{"compound": "Ta₄Nb₂Sn₃C₃", "space_group": "C2/c", "method": "r²SCAN", "number of electrons in occupied 5p states per Sn atom": 2.7, "band center ε_5p − EF of occupied Sn states [eV]": -3.94, "number of electrons in occupied 2p states per C atom": 3.2, "band center ε_2p − EF of occupied C states [eV]": -5.13}